formula; space group; functional; B_0 [GPa]
BiInSe3; C2/m; LDA; 41
GeSi9C2; P3m1; PET-OMAD-S (machine-learned potential); 99
ordered Sn0.5Ge0.5Se; Pmc21, orthorhombic; rVV10; 29
TaWMo10; I4/mmm, tetragonal; PET-OMAD-S (machine-learned potential); 256
LaY2H6F3; R-3m; PBEsol; 68
ordered Al0.75Ga0.25Sb0.75As0.25; R3m, rhombohedral; PBEsol; 57
Na2AgAl3O6; C2/m; PBEsol; 147
MgCd2Zn3O6; P31m, trigonal; PBEsol; 123
Ga4Al2P5N; C2, monoclinic; PBEsol; 96
ordered RuGe0.5Si0.5; P21, monoclinic; PBE; 187
GeSi3C3Sn; R3m, rhombohedral; SevenNet-0 (machine-learned potential); 131
MnFe6; C2/m, monoclinic; SevenNet-0 (machine-learned potential); 128
FeCoB; Ima2, orthorhombic; PET-OMat-S (machine-learned potential); 243
Hf5ScFeSb2; Amm2; MACE-MPA-0 (machine-learned potential); 107
Ta5NbN6; P-62m, hexagonal; PET-MAD-S 1.6 (machine-learned potential); 277
Y4PS3; Pm-3m, cubic; PBE; 93
ordered Hg0.5Zn0.5S; Cm, monoclinic; PBE; 59
Hf5Al2C3; R-3m, rhombohedral; SevenNet-l3i5 (machine-learned potential); 141
Hg7Se2Te5; Cm, monoclinic; Stillinger-Weber (force field); 45
W2MoSi3Ge3; C2, monoclinic; PET-MAD-S 1.6 (machine-learned potential); 180
ordered Mg0.5Cd0.5O; P4/mmm, tetragonal; r2SCAN; 156
WTiSi2; P-6m2; PBE; 170
ordered Ta1.5Nb1.5W; Pmmm, orthorhombic; PET-OMat-S (machine-learned potential); 202
In2Al3GaN6; P1, triclinic; PBEsol; 176